HRhS2 [Pmn21], -1% biaxial strain in the (010) plane by PET-OMAD-S+D3(BJ) (machine-learned potential) -> energy relative to the unstrained structure 1.457 meV/atom, mean in-plane stress (negative in compression) -1.678 GPa